Task: estimate the r²SCAN result for InGaZnO₄ (space group R3m) doped with 3.1×10²¹ cm⁻³ Ti on 25% of the Zn sites (crystalline, separate Ga and Zn layers, periodic dopants (q = 0, site sym. m), undoped r2SCAN cell, w/o SOC) (remark: not checked against measurements; another form is close in energy, and other methods may prefer it; the valence band edge is ill-defined).
Answer: shift on doping of the fourth-lowest level into which the valence band edge splits (majority spin) -0.442 eV, spectral weight of the fourth-lowest level into which the valence band edge splits (majority spin) 35 %, shift on doping of the fifth-lowest level into which the valence band edge splits (majority spin) 5.085 eV and spectral weight of the fifth-lowest level into which the valence band edge splits (majority spin) 18 %

Task: estimate the TASK on r2SCAN geometries result for cubic BN (F-43m) doped with Si on 3.12% of the N sites (2.7×10²¹ cm⁻³) (neutral dopants in a periodic supercell, lattice constants fixed at the undoped r2SCAN values, 3m site symmetry, without SOC) (remark: not checked against measurements; another form is close in energy, and other methods may prefer it).
Answer: shift on doping of the fourth-lowest level into which the valence band edge splits (majority spin) 1.726 eV and spectral weight of the fourth-lowest level into which the valence band edge splits (majority spin) 16 %